{"compound": "reaction Ru(EtCp)(dmpd)* → Ru(CH3C(CH2)CC(CH2)CH3)(EtCp)* + H* on Ru(10-11)", "system": "dmpd: 2,4-dimethylpentadienyl", "method": "RPBE//rev-vdW-DF2", "remark": "the reactant is unbound in this method, so this means little", "ETS − EIS, with the adsorbed reactant as initial state [eV]": 0.74}
{"compound": "Ge(100) (2×1) reconstructed surface with every dimer atom capped by one H", "system": "reaction PCl3 → PCl2* + Cl*, 1.28 nm² slab cell, gas phase at 10 Pa", "method": "transition-state theory on rev-vdW-DF2//r²SCAN+rVV10", "remark": "this method missed its lab check on sticking probabilities; a lower path may exist; a structure isn't fully relaxed; other bonds change too; the product can fall back, so it assumes a further step that takes 1 s; the saddle may be that of another motion; with estimated vibrations", "log10 of the site-normalized net reaction rate in s⁻¹ at 150 °C, with competing channels neglected": -18.3, "log10 of the site-normalized net reaction rate in s⁻¹ at 250 °C, with competing channels neglected": -14.7, "log10 of the site-normalized net reaction rate in s⁻¹ at 350 °C, with competing channels neglected": -13.1, "log10 of the site-normalized net reaction rate in s⁻¹ at 450 °C, with competing channels neglected": -12.9}
{"compound": "α-quartz silicon dioxide", "system": "(Zr_{Si}–O_{i}) defect complex, charge +2, spin 1, about C1 symmetry, nucleus: O with 2 Si at 1.57 to 1.65 Å, 3.31 Å from the atom with the most spin", "method": "PBEsol on HSE06 geometries", "¹⁷O hyperfine coupling (Axx + Ayy + Azz)/3 [MHz]": -3.74, "oxygen-17 anisotropic hyperfine constant b, defined by A∥ = a + 2b [MHz]": -1.81, "¹⁷O quadrupole coupling constant [MHz]": -4.88, "spin density integrated over the atom's Voronoi cell [electrons]": 0.020}
{"compound": "a-InGaZnO (In:Ga:Zn = 2:1:1)", "system": "In atom (bonded to 5 O at 2.06 to 2.24 Å), quenched structure 5, no defects", "method": "r²SCAN", "remark": "such values missed their lab check, which had only other elements; a learned potential made the glass", "C_Q (e²qQ/h) of ¹¹⁵In [MHz]": 248, "EFG tensor asymmetry": 0.65}
{"compound": "V_O near the a-SiO2/a-InGaZnO4 interface, model 2", "system": "1.7 Å from interface 1 in a-SiO2, coordinated by 2 Si, EF at the a-InGaZnO4 VBM, chemical potential referenced to O2 molecules", "method": "HSE", "remark": "one site in one model; a nearby site is lower; a lower state of another sort isn't counted; includes a wider rearrangement of the stack; not converged with the cell's size; not checked against measurements", "ΔEf, charge state +1 [eV]": 3.91}
{"compound": "aqueous half-reaction [MoOF2(OH)(H2O)2] + H⁺ + e⁻ ⇌ [MoF2(OH)2(H2O)2]", "method": "PBE0-D3(BJ)/SMD//B3LYP-D4 with no outer waters", "remark": "the same calculation in ωB97M-V/SMD missed its lab check; the method's mean absolute error on like measurements is 0.38 V; a structure keeps a stray imaginary mode", "standard reduction potential E° versus the standard hydrogen electrode [V]": -0.21}
{"compound": "a-InGaZnO (In:Ga:Zn = 2:2:1)", "system": "In atom (bonded to 6 O; 2.67 Å from the defect) at interstitial H (charge -1; as a hydroxyl; nearest metals Ga at 2.3 Å, In at 2.6 Å, In at 2.7 Å, Ga at 2.7 Å and In at 2.9 Å)", "method": "LAK on r²SCAN geometries", "remark": "such values missed their lab check, which had only other elements; a learned potential made the glass; the structure isn't a minimum in HSE06; metals trap two of the electrons, and in HSE06 such forms are almost never as stable as charge +1", "C_Q (e²qQ/h) of ¹¹⁵In [MHz]": 268}
{"compound": "gas-phase dissociative ionization e⁻ + GeMe2Br → GeMe2 + Br⁺ + 2 e⁻", "method": "CCSD(T)//ωB97X-D3(BJ)", "remark": "not checked against measurements; a structure keeps a stray imaginary mode", "thermochemical threshold at 0 K [eV]": 14.17}
{"compound": "F⁻-mediated splitting of SiH3-SnH3 (SiGeSn model cluster) at its Si–Sn bond under aqueous conditions", "system": "3 extra explicit H2O, [etchant] = 1 M, associative pathway", "method": "r²SCAN-D4/SMD//B3LYP-D4", "remark": "this method missed its lab check", "ΔGRC relative to isolated reactants (T = 25 °C) [kJ/mol]": 31.5, "first transition-state free energy referenced to the reactants at infinite separation (silicon–fluorine bond formation, 25 °C) [kJ/mol]": 54.5, "G_rel of the 1st intermediate (adduct, T = 25 °C, referenced to separated reactants) [kJ/mol]": 27.9, "Gibbs free energy of the second intermediate (bond cleaved, new group on the central atom) relative to the separated reactants at 25 °C [kJ/mol]": 20.9, "INT3 free energy at 25 °C referenced to infinitely separated reactants (after bond scission, with a new group on the reaction center) [kJ/mol]": 19.8, "Gibbs free energy of the fourth transition state (H transfer) relative to the separated reactants at 25 °C [kJ/mol]": 52.1}
{"compound": "gaseous tris(tert-butoxo)bismuth (Bi(OtBu)3)", "system": "Bi atom (bonded to 3 O), isolated molecule", "method": "r²SCAN on r²SCAN+rVV10 geometries", "Bader atomic charge q(Bi) in the electronic ground state [e]": 1.74, "QTAIM charge of Bi in the presence of the core hole, including the hole's charge [e]": 2.08}
{"compound": "Si–Si bond cleavage in the SiGe cluster model Si(GeH3)(SiH3)(OH)-SiH3 by HF2⁻ in aqueous solution", "system": "3 extra explicit H2O, [etchant] = 1 M, associative pathway", "method": "PBE0-D3(BJ)/SMD//B3LYP-D4", "remark": "this method missed its lab check", "ΔGRC relative to isolated reactants (T = 25 °C) [kJ/mol]": 18.1, "relative Gibbs free energy of TS1 (Si-F bond forming and 2 H transfers, 25 °C, separated reactants set to zero) [kJ/mol]": 57.6, "G_rel of the 1st intermediate (adduct, T = 25 °C, referenced to separated reactants) [kJ/mol]": 43.4, "Gibbs free energy of the second intermediate (bond cleaved, new group on the central atom) relative to the separated reactants at 25 °C [kJ/mol]": 67.9, "G_rel of the 3rd TS (2 H transfers, T = 25 °C, separated reactants as reference) [kJ/mol]": 73.2, "Gibbs free energy change from the separated reactants to the product complex at 25 °C [kJ/mol]": -59.4}
{"compound": "a-InGaZnO (In:Ga:Zn = 2:1:3)", "system": "In atom (bonded to 6 O; 3.60 Å from the defect) at interstitial H (charge -1; as H on metal; nearest metals Zn at 1.6 Å, Zn at 1.9 Å, Zn at 2.8 Å, Zn at 3.0 Å and In at 3.1 Å)", "method": "r²SCAN", "remark": "such values missed their lab check, which had only other elements; a learned potential made the glass; the structure isn't a minimum in HSE06; usually not the lowest form at this charge; the sign means little, as η is near 1", "C_Q (e²qQ/h) of ¹¹⁵In [MHz]": 301, "EFG tensor asymmetry": 0.94}
{"compound": "the reaction Al(N(CH3)3)* → Al* + N(CH3)3* on W(110)", "method": "RPBE//rev-vdW-DF2", "remark": "this method puts whole depositions too far uphill", "surface reaction energy ΔE, each adsorbate in its own cell [eV]": 0.80}
{"compound": "shorted FeCAP made of (001)-oriented Pca21 Hf0.5Zr0.5O2 and W(110) electrodes", "system": "8 cation planes thick, ordered alloy, bcc W strained to fit the film, abrupt single-domain model, polarization counted from cubic fluorite, with 1/2 O removed and 1/2 N added for each outermost cation at its top interface, polarized away from the top interface", "method": "r²SCAN+rVV10", "remark": "not checked against measurements", "ratio of the out-of-plane polarization in the middle of the film to that of the bulk [%]": 107}
{"compound": "clean α-Al2O3(0001)", "system": "Cl atom (bonded to Al of the surface) of the adsorbed product of the step HfCl4 → HfCl3* + Cl*, 0.73 nm⁻² coverage", "method": "PBEsol ΔSCF on r²SCAN+rVV10 geometries", "remark": "its lab check passed, but had no case like this; the product may have lower forms", "Cl 2p3/2 binding energy (referenced to the vacuum level of the adsorbate-free surface, calibrated to one measured line) [eV]": 202.75}
{"compound": "clean (110) surface of molybdenum", "system": "C atom (in C5H13O2Si; bonded to 3 H and C) of reacted Si(nPr)(OMe)3 (split into C5H13O2Si (on Mo) and CH3O (on Mo)), 0.65 nm⁻² coverage", "method": "RPBE ΔSCF on r²SCAN+rVV10 geometries", "remark": "its lab check passed, but had no case like this; other products may be lower", "binding energy Eb of the carbon 1s level with respect to the Fermi energy after calibration to one experimental line [eV]": 284.91}
{"compound": "bare cubic TaN(100), distorted", "system": "Si atom (in H4NSi2; bonded to 3 H and N) of reacted trisilylamine (split into SiH2 (on N and Ta), 3 × H (on Ta) and H4NSi2 (on N and Ta)), coverage 0.65 per nm²", "method": "RPBE ΔSCF on r²SCAN+rVV10 geometries", "remark": "its lab check passed, but had no case like this; the thin slab distorts; the surface is metastable, as it has a lower form; the slab is probably too thin, so it may be 0.4 eV off; other products may be lower", "binding energy Eb of the silicon 2p3/2 level with respect to the Fermi energy after calibration to one experimental line [eV]": 101.35}
{"compound": "wurtzite AlN with Sc on 16.7% of the cation sites", "system": "(0001) film at +2% biaxial strain, one quasi-random Al40Sc8N48 cell, uniform polarization reversal through the layered hexagonal structure", "method": "DFT-LDA", "remark": "not checked against measurements", "ferroelectric switching barrier [meV per formula unit]": 153.2, "ΔE between final and initial polarization states, E_final − E_initial, with dopants kept on their original sites [meV per formula unit]": 0.7}
{"compound": "[Zr(O2)(OH)2(H2O)2] in aqueous solution", "system": "roughly trigonal prismatic, singlet, ligand bound by 2 O; ligand, in any protonation state: peroxide", "method": "B3LYP-D4/C-PCM with no outer waters", "largest harmonic wavenumber [cm^-1]": 3826}
{"compound": "gaseous LaMe2(OH)", "system": "name: hydroxodimethyllanthanum", "method": "binary-encounter-Bethe (BEB) theory on Hartree-Fock orbitals with an ωB97M-V threshold", "remark": "not checked against measurements; Hartree-Fock's electronic state may differ from DFT's", "Maxwellian electron-impact ionization rate coefficient at Te = 2 eV [m³/s]": 8.2e-16, "Maxwellian electron-impact ionization rate coefficient at Te = 3 eV [m³/s]": 5e-15, "Maxwellian electron-impact ionization rate coefficient at Te = 5 eV [m³/s]": 2.6e-14, "Maxwellian electron-impact ionization rate coefficient at Te = 10 eV [m³/s]": 1.1e-13}
{"compound": "gas-phase ion-pair formation e⁻ + GeCp2 → GeCp⁺ + Cp⁻ + e⁻", "method": "PBE0-D3(BJ)//ωB97X-D3(BJ)", "remark": "not checked against measurements", "thermochemical threshold at 0 K [eV]": 6.07}
{"compound": "ZB gallium arsenide", "system": "Br-on-As substitution, q = +2, without phonon-carrier scattering", "method": "HSE06 (partly with r²SCAN force constants) + T-matrix and Boltzmann transport", "remark": "the same calculation in r2SCAN missed its lab check on dopants that give free carriers; the defect's scattering is probably a little low", "n_defect for a 10% reduction in κL at room temperature [cm^-3]": 9.2e+18, "n_defect for a 50% reduction in κL at room temperature [cm^-3]": 1.3e+20}
{"compound": "amorphous In-Ga-Zn oxide (In:Ga:Zn = 1:3:6)", "system": "O atom (neighbours Zn at 1.86 Å (which has 3 O), Zn at 1.90 Å (4 O), Zn at 1.94 Å (4 O); 2.72 Å from the defect) at an O vacancy holding one H (charge -1; as H on metal; the missing O was bonded to 1 In, 1 Ga and 1 Zn; nearest metals Ga at 2.1 Å, Zn at 2.3 Å, Zn at 3.1 Å, In at 3.4 Å and Zn at 3.5 Å)", "method": "HSE06 on r²SCAN geometries", "remark": "such values missed their lab check; a learned potential made the glass; it may ionize in a larger cell; metals trap two of the electrons, and in HSE06 such forms are almost never as stable as charge +1", "¹⁷O QCC (C_Q) [MHz]": 4.48, "EFG tensor asymmetry": 0.23}
{"compound": "solid Ga(C12H22N3)H2 (C12H22N3 has SMILES CN(C)Cc1ccc(CNC(C)(C)C)[n-]1)", "system": "molecular solid, C2/c, 4 f.u. per primitive cell, assumed isostructural with the aluminum analogue", "method": "r²SCAN-D4//rev-vdW-DF2", "remark": "the same calculation in rev-vdW-DF2 missed its lab check on differences between like compounds", "static energy of sublimation ΔE_sub, phonons and molecular vibrations excluded [kJ/mol]": 114.5, "Δ_subH at 298 K (approximated by static Δ_subE − 2RT) [kJ/mol]": 109.6, "D4 vdW part of the vibrationless sublimation energy [kJ/mol]": 67.2}